DFT results

Compound; Symmetry; System; measured; Functional; Remark; Result
HfN8Si5; I-4, tetragonal; -; -; DFT-PBE; -; electron effective mass 0.46 mₑ
Bi3GaIn3Sb; Pmm2, orthorhombic; -; -; DFT (r2SCAN); doubtful; N(E) within ~0.2 eV of E_F 0.293 states/eV per atom
C7Si; P-43m, cubic; +2.4% isotropic strain within the (001) plane; -; MEAM (force field); -; atomic volume 6.2 Å³/atom
PdNi3Ag2Sn2; Pm; -; -; revPBE; -; ΔH_f -0.02 eV/atom
CuInTe2; P4/mmm, tetragonal; -; -; DFT-PBE; -; "N(E) within ~0.2 eV of E_F 0.466 states/eV per atom; average band velocity magnitude at E_F 7.269 10⁵ m/s"
alpha-BeCl2; Ibam; +2.4% biaxial strain in the (001) plane; -; PET-OMat-S+D3(BJ) (machine-learned potential); -; "elastic strain energy 1.374 meV per atom; average in-plane stress (tensile positive) 0.389 GPa"
CoFe3Ni5Pd3; Pmm2, orthorhombic; -; -; EAM (force field); without LO-TO splitting; ω_max(Γ) 276 cm-1
CoCuNi; C2, monoclinic; (010)-plane biaxial strain: -4.5%, cell clamped out of plane; -; DFT-PBEsol; -; "N(E) within ~0.2 eV of E_F 1.104 states/eV per atom; spin polarisation near the Fermi level -71.49 %; max. atomic spin moment m_s 1.508 μB; average in-plane stress (tensile positive) -28.52 GPa"
PdPtGeSi; Pm; +2% biaxial strain in the (001) plane; -; DFT-PBEsol; -; theoretical energy band gap 0.00 eV
FeNi; Pm-3m, cubic; -; Fe0.5Ni0.5 (alloy, Fm-3m): ordered moment 2.6 μB (for Fe, neutron diffraction and magnetometry); DFT (r2SCAN); -; "N(E) within ~0.2 eV of E_F 1.317 states/eV per atom; average band velocity magnitude at E_F 2.875 10⁵ m/s; spin polarisation near the Fermi level -77.64 %; max. atomic spin moment m_s 3.114 μB"
MnFe2; Fmmm; +1.6% biaxial strain in the (010) plane, other dimensions held; -; DFT-PBE; -; "mean nearest-neighbor separation 2.445 Å; shortest bond length from Fe to its first coordination sphere 2.445 Å; longest Fe–X distance (X = first-shell neighbor) 2.507 Å"
BaAu2Se2; I4/mmm; -; -; PBE+D3(BJ); -; theoretical energy band gap 0.00 eV
O10Ta3V; Pm, monoclinic; -; -; PET-MAD-S 1.6 (machine-learned potential); -; atomic volume 13.3 Å³/atom
Al3Ni5Zn2; P4/mmm, tetragonal; +2% isotropic strain within the (100) plane; -; DFT (r2SCAN); -; N(E) within ~0.2 eV of E_F 0.454 states/eV per atom
GaSiZn2; Fm-3m, cubic; pressurized to 12 GPa; -; DFT-PBEsol; -; atomic volume 14.1 Å³/atom
P2Sc3; P4/m, tetragonal; -1.5% isotropic strain within the (001) plane; -; DFT-PBE; -; atomic volume 18.9 Å³/atom
CrN4Nb2W; Amm2, orthorhombic; +2% isotropic strain within the (001) plane; -; DFT-PBEsol; -; atomic volume 10.2 Å³/atom
HfO4Zr; R-3m, rhombohedral; pressurized to 3 GPa; -; AM05; -; hole eff. mass (directional harmonic avg.) 0.704 mₑ
PdNi; R-3m; -1% biaxial strain in the (0001) plane; -; DFT-PBEsol; -; theoretical energy band gap 0.00 eV
GeHfO8Zr2; P-4m2, tetragonal; pressurized to 16 GPa; -; SevenNet-l3i5 (machine-learned potential); -; atomic volume 10.4 Å³/atom
Br2Pd; -; two-dimensional (2D) nanosheet; -; DFT-PBEsol; -; N(E) within ~0.2 eV of E_F 1.967 states/eV per atom
CdS2Se2Zn3; P3m1, trigonal; +2.4% strain applied along the [1-100] axis; -; Stillinger-Weber (force field); -; atomic volume 22.6 Å³/atom
Gd2O3; P-4m2; -; -; DFT (r2SCAN); -; max. atomic spin moment m_s 6.745 μB
HfN4Nb2Ti; P2/m, monoclinic; +0.75% isotropic strain within the (001) plane; -; DFT-PBEsol; -; "longest Hf–X distance (X = first-shell neighbor) 2.188 Å; strain perpendicular to the (001) plane -0.714 %"